Computed values

The reaction 1/2 H2(g) → H(surface) on initially bare Ge(100), with buckled dimers (p(2×2)), after adsorbing 6.3 H per nm² (1.28 nm² cell) was studied in RPA@PBEsol//r2SCAN+rVV10 (remark: r2SCAN+rVV10 missed its lab check on metals), where its cumulative average reaction energy up to this coverage, starting from zero equals -0.56 eV.

Within transition-state theory on r2SCAN+rVV10, the reaction O-H* + GeH4 → O-GeH3* + H2 on amorphous SiO2 dried to 1.4 free OH per nm², with strained Si atoms exposed (1.45 nm² slab cell, gas phase at 10 Pa) (remark: this method missed its lab check on sticking probabilities; one patch of a glass that a learned potential made; the slab has a lower form; with estimated vibrations) is found to have a log10(ν / s⁻¹) of the reaction out of the adsorbed state at 250 °C of 11.0 and a log k (base 10, k in s⁻¹) for the surface reaction from the adsorbed state at 250 °C of -6.5.

An inhibitor layer of pentanenitrile (bound by BuCN + H* → C5H10N*) on amorphous HfO2 with 6.7 OH per nm² (1.19 nm² cell) was studied in r2SCAN+rVV10 (remark: this method missed its lab check on layers' densities and losses; one patch of a glass that a learned potential made; this layer may not form), where its reaction energy per additional molecule on increasing the coverage from 0 to 0.8 nm⁻² equals -1.43 eV, its reaction energy per additional molecule on increasing the coverage from 0.8 to 1.7 nm⁻² equals -1.63 eV, its reaction energy per additional molecule on increasing the coverage from 1.7 to 2.5 nm⁻² equals -1.29 eV, its reaction energy per additional molecule on increasing the coverage from 2.5 to 3.3 nm⁻² equals -1.31 eV and its reaction energy per additional molecule on increasing the coverage from 3.3 to 4.2 nm⁻² equals -0.86 eV.

Within r2SCAN, an extra Li atom in amorphous AlN (charge +1, mean over cells) (remark: a learned potential made the glass) is found to have a Bader charge of Li at the transition state of migration of 0.86 e, a M_tot (migration transition state) of 0 Bohr magnetons, a minimum Li–neighbour separation at the saddle point of the migration path of 1.95 Å and an elastic strain energy of the glass network at the migration transition state of 1.72 eV.

F interstitial at the (111) coherent twin boundary in ruthenium metal (space group Fm-3m) was studied in RPBE on r2SCAN geometries (remark: not checked against measurements), where its segregation energy at the lowest-energy site in the fault (negative = bound) equals 0.022 eV and its minimum segregation energy among sites near the fault, negative if attractive equals -0.037 eV.

A Ga atom (bonded to 4 O at 1.81 to 1.87 Å) (the higher in coupling of 2 such) in amorphous In-Ga-Zn oxide (In:Ga:Zn = 4:2:3) (defect-free, quenched sample 1) was studied in r2SCAN with semicore states (remark: such values missed their lab check; a learned potential made the glass), where its ⁷¹Ga QCC (C_Q) equals 13.8 MHz.

the gas-phase reaction Se(NHMe)2 → SeH(NHMe) + HN=CH2 was studied in transition-state theory on CCSD(T)//PBE0-D3(BJ) (remark: not checked against measurements), where its log10 of the first-order rate coefficient at the high-pressure limit, in s⁻¹, at 200 °C equals -9.2, its log10 of the first-order rate coefficient at the high-pressure limit, in s⁻¹, at 300 °C equals -5.2 and its log10 of the first-order rate coefficient at the high-pressure limit, in s⁻¹, at 400 °C equals -2.4.

rock salt Al0.75Sc0.25N with Ge on 12.5% of the cation sites and compensating vacancies on 4.17% of the cation sites (stress-free, one quasi-random Al28Sc12Ge6N48 cell) was studied in PBEsol (remark: the same calculation in HSE06 missed its lab check), where its theoretical band-gap energy (counting any defect levels) equals 1.8 eV.

Within HSE06, interstitial molecular H2 in amorphous In-Ga-Zn-O with In:Ga:Zn of 1:3:2 (remark: a learned potential made the glass; not checked against measurements) is found to have a σ of the lowest single-step E_a over void-adjacent sites (H2 → M–H + O–H, q = 0) of 0.16 eV and a σ of the lowest single-hop migration energy E_m of H2 over void-adjacent sites (q = 0) of 0.29 eV.

Within HSE06 on r2SCAN geometries, an O atom (bonded to 1 In, 1 Ga and 1 Zn; 3.83 Å from the defect) at an O vacancy holding two H (charge +2; as one H on metal and a hydroxyl; the missing O was bonded to 2 In and 2 Zn; nearest metals In at 2.0 Å, In at 2.2 Å, Zn at 2.2 Å, Zn at 2.3 Å and Ga at 3.4 Å) in low-density amorphous InGaZnO4 (5.24 g/cm³) (remark: such values missed their lab check; a learned potential made the glass) is found to have an oxygen-17 quadrupolar coupling C_Q of 6.42 MHz.

Within r2SCAN ΔSCF on r2SCAN+rVV10 geometries, an F atom (in C5H3F6O2; bonded to C; one of 6 alike) of reacted hexafluoroacetylacetone (enol) (turned into C5H3F6O2 (with H from the slab, on Si)) on H-terminated Si(100)-(2×1) (one H per dimer atom) (at a coverage of 0.85/nm²) (remark: its lab check passed, but had no case like this; other products may be lower) is found to have a F 1s core ionization energy (relative to the vacuum level of the surface with no adsorbate, calibrated using one experimental peak) of 692.78 eV.

gaseous WF2(NH2) (name: amidodifluorotungsten) was studied in ωB97M-V//ωB97X-D3(BJ) (remark: a ground state's spin is unsure), where its W 5d component of the MO emptied upon vertical ionization equals 63 %, its W 6s component of the MO emptied upon vertical ionization equals 35 % and its RMS radius of the orbital vacated by vertical ionization equals 1.5 Å.

Diffusion of Si-site Sn via Si vacancies in 4H-silicon carbide (path: the lowest for long-range travel within one plane, charge 0) was studied in r2SCAN (remark: a rival form or path lies close; the supercell may bias an open shell's anisotropy; not checked against measurements), where its migration energy E_m at ΔV/V_0 = -1.5% (hydrostatic) equals 5.943 eV, its migration energy E_m at ΔV/V_0 = +1.5% (hydrostatic) equals 5.441 eV, its migration barrier E_m (ε_biaxial = -2%, (001) plane) equals 6.414 eV, its migration barrier E_m (ε_biaxial = +2%, (001) plane) equals 4.998 eV, its diffusion barrier for the most favourable orientation under uniaxial [100] loading, strain -1% equals 5.846 eV and its diffusion barrier for the most favourable orientation under uniaxial [100] loading, strain +1% equals 5.591 eV.

the gas-phase dissociative ionization e⁻ + AlCl(NH2) → AlCl + NH2⁺ + 2 e⁻ was studied in CCSD(T)//ωB97X-D3(BJ) (remark: not checked against measurements), where its thermochemical onset at 0 K equals 13.59 eV.

Within r2SCAN+rVV10, the Cu(110) surface carrying 5.6 adsorbed oxygen atoms per nm², with no termination before adsorption (0.72 nm² slab cell) (remark: a rebuilt layer, which a real surface needn't reach) is found to have a q_O from Bader charge analysis, averaged over added O with 4 Cu in the first coordination shell of -1.10 e and a r(O-Cu), average bond length for added O atoms bonded to 4 Cu of 1.916 Å.

The W interstitial in gallium(III) nitride (total magnetic moment 2 μB for q = +2 and 1 μB for q = +1, metastable configuration at q = +2) was studied in HISS, where its offset ΔQ of the potential energy curve minima for charge states +2 and +1 equals 8.58 amu^½ Å and its peak atomic displacement for the +2/+1 charge-state pair equals 0.49 Å.

An O atom (bonded to 1 In, 1 Ga and 2 Zn; 3.74 Å from the defect) at an O vacancy holding two H (charge 0; as two H on metals; the missing O was bonded to 1 In and 2 Ga; nearest metals Ga at 1.8 Å, In at 2.1 Å, Ga at 2.5 Å, Zn at 3.3 Å and Ga at 3.4 Å) in amorphous In-Ga-Zn oxide (In:Ga:Zn = 2:3:1) was studied in HSE06 on r2SCAN geometries (remark: such values missed their lab check; a learned potential made the glass), where its oxygen-17 quadrupolar coupling C_Q equals 2.64 MHz.

the reaction Al(CH3)2ClF* → Al(CH3)2F* + Cl* on Al/Ir-terminated IrAl(110) was studied in RPBE//rev-vdW-DF2 (remark: only an estimate, as no saddle converged), where its E_a from the adsorbed reactant equals 0.57 eV.

Within RPBE//rev-vdW-DF2, the surface reaction AlH3Cl_ads → AlH2Cl_ads + H_ads on RhAl(110), Al/Rh termination (remark: this method puts whole depositions too far uphill) is found to have a ΔE of reaction with adsorbates at infinite separation of -0.58 eV.

An O atom (bonded to 2 In and 1 Ga; 2.52 Å from the defect) at interstitial H (charge -1; as H on metal; nearest metals Ga at 1.7 Å, Ga at 2.2 Å, In at 2.3 Å, In at 2.9 Å and Ga at 3.1 Å) in amorphous oxide of In and Ga in the atomic ratio 1:1 was studied in LAK on r2SCAN geometries (remark: such values missed their lab check; a learned potential made the glass; usually not the lowest form at this charge; includes a lasting rearrangement of the glass), where its oxygen-17 quadrupolar coupling C_Q equals 3.34 MHz.

Within DD-RSH-CAM, a Mo dopant on a Sc site in cubic scandia (space group Ia-3) (Wyckoff 8a site, 6-fold coordinated by O, mean neighbour distance 2.12 Å) is found to have a minimum Mo–O interatomic distance in charge state 0 of 2.13 Å, an off-center distance of the Mo dopant, charge state 0 of 0.00 Å, a minimum Mo–O interatomic distance in charge state -1 of 2.16 Å and an off-center distance of the Mo dopant, charge state -1 of 0.14 Å.

Within LDA, wurtzite AlN alloyed with Li and Ti at 8.33% and 16.7% of the cation sites, respectively (zero pressure, one Al36Ti8Li4N48 SQS) is found to have a longitudinal acoustic velocity along c (open circuit) of 9.11 km s⁻¹.

Within r2SCAN, one additional N atom incorporated in an amorphous Ru50Ta50 matrix (in one cell, at the highest saddle of the easiest endless path, with nearby atoms Ta 1.97, Ta 2.00, Ta 2.04, Ru 2.19 Å away, without zero-point energy) (remark: not checked against measurements; for H in metallic glasses such barriers are mostly above the measured ones; a learned potential made the glass) is found to have an activation energy Q_p for permeation from gaseous N2 on a per-atom basis of -0.39 eV and an activation energy for diffusion of 1.65 eV.

Within r2SCAN ΔSCF on r2SCAN+rVV10 geometries, a C atom (in C8H23N4Zr; bonded to H and N, and to 3 W of the surface) of reacted Zr(NMe2)4 (split into C8H23N4Zr (on W) and H (on W)) on bare W(110) (coverage 0.88 per nm²) (remark: not checked against measurements; other products may be lower) is found to have a C 1s binding energy plus the adsorbate-free surface's work function, minus the 1s binding energy of C bonded to 3 H and N in gas-phase Zr(NMe2)4 of -1.62 eV, an initial-state part of the C 1s shift (relative to C bonded to 3 H and N in gaseous Zr(NMe2)4, after adding the adsorbate-free surface's work function) of 2.12 eV and a final-state (screening) part of the C 1s shift (relative to C bonded to 3 H and N in gaseous Zr(NMe2)4, after adding the adsorbate-free surface's work function) of -3.74 eV.